DFT results

HfPt₄Se₉Te (P3m1), +2.4% biaxial strain in the (0001) plane by DFT-LDA -> electronic density of states near the Fermi level (within about 0.4 eV) 0.301 states/eV per atom
LaO₉Sc₅ (Cm) by PET-MAD-S 1.6 (machine-learned potential) (remark: doubtful: the cell and its end members may not have kept one structure) -> ΔH_mix relative to Sc₂O₃ (C2/m) and La₂O₃ (C2/m) 45.76 meV atom⁻¹
NbNi₃ (Fmmm) by r2SCAN meta-GGA -> transverse acoustic velocity v_T in polycrystalline form 3.218 km s⁻¹, Debye temperature from elastic wave velocities 467.8 K
Al₂MgO₆Sn (R3) by DFT-LDA (remark: doubtful: it includes the strain energy of another functional's geometry) -> formation enthalpy -2.89 eV/atom
InZn₃ (I4/mmm) by r2SCAN meta-GGA -> lowest q = 0 optical phonon frequency ν_opt (minus sign if imaginary) 30.46 1/cm
IrKS₂ (P6₃/mmc) by PET-OMAD-S (machine-learned potential) -> G_H 37.20 GPa, Young's modulus E in the Hill approximation 95.09 GPa, single-crystal elastic constant C11 161.7 GPa, single-crystal elastic constant C12 66.18 GPa, single-crystal elastic constant C13 44.53 GPa, single-crystal elastic constant C33 72.26 GPa
F₆PdSr (R3̄m) by r2SCAN meta-GGA -> mean atomic volume 13.1 Å³ per atom
MoO₁₂Y₆ (R3̄), +1.5% uniaxial strain along [11-20] by r2SCAN meta-GGA -> E_strained − E_unstrained 1.540 meV atom⁻¹, uniaxial stress (+ tensile, − compressive) 2.405 GPa
S₃Se₃Te₂Ti₄ (P3m1) by rVV10 (remark: without LO-TO splitting) -> top zone-centre optical mode 338 1/cm
AgKTe (P6̄2m) by DFT-LDA -> electronic density of states near the Fermi level (within about 0.4 eV) 0.178 states/eV per atom
BiK₂S₄Y (P2/m), +1.5% uniaxial strain along [100] by HSE06 hybrid DFT -> mean atomic volume 26.8 Å³ per atom
Pt₂ScSi₂ (I4/mmm) by SevenNet-l3i5 (machine-learned potential) -> formation enthalpy -0.90 eV/atom
Al4NPSbAs (I-4) by MN15-L -> m_e* 0.29 m_0
Ir₃Rh₃V₂ (P6̄m2) by AM05 -> electronic density of states near the Fermi level (within about 0.2 eV) 0.503 states/eV per atom
Co3NiGeSi3 (R3) by DFT (PBEsol) -> formation enthalpy -0.57 eV/atom
In4AlP4As (Imm2), +3% biaxial strain in the (010) plane by r2SCAN meta-GGA -> calculated minimum vertical band gap 0.801 eV